[r2SCAN] Cs2CoF5 (Fmm2): theoretical direct gap Eg^dir = 1.26 eV